DFT results

compound, space group, functional, bulk elastic modulus [GPa]
Ni2Ga3, P-3m1, DFT (r2SCAN), 144
HfGaAlGe, "I-4m2, tetragonal", DFT (r2SCAN), 112
VP2O7, "P-1, triclinic", DFT (r2SCAN), 69
Ac2Ti3O9, "I4/mcm, tetragonal", DFT (r2SCAN), 182